First-principles data

1. CaTaO3 (Pnma): r²SCAN magnetic moment 0.00 μB/atom
2. KNbTeO6 (Ima2, #46): HSE06 formation energy -1.90 eV/atom
3. Zr2Ru3OsSi2 (R3m): r²SCAN bulk modulus 242 GPa
4. calcium magnesium tungsten oxide (CaMgW2O8) (P-4n2, #118): PBE0 calculated band gap 7.19 eV
5. vanadium telluride (VTe4) (P4/mcc, #124): r2SCAN+rVV10 volume 29.5 Å³/atom
6. La2InAlO6 (P21/c): r²SCAN formation energy -3.17 eV/atom
7. bismuth aluminum oxide (BiAlO3) (Cmc21, #36): r²SCAN volume 12.1 Å³/atom
8. Rb3VOSe3 (Pnma, #62), (001) face, slab: large: the study of adsorption in HSE06+D4 (starting from r2SCAN+rVV10's structures) adsorption energy of H by HSE06+D4 -0.12 eV
9. SiNH (R3m, #160): r2SCAN+rVV10 shear modulus 39 GPa, Young's modulus 97 GPa
10. LiLa2YTa2O8F4 (P-1, #2): r2SCAN with spin-orbit coupling, ΔSCF scaled to measurement energy of Bi³⁺'s A band in absorption 4.84 eV
11. Cs2La2AsS2 (R-3m, #166): r2SCAN+rVV10 magnetic moment 0.00 μB/atom
12. Mn2Pd3Pb (P4/nmm): r²SCAN bulk modulus 75 GPa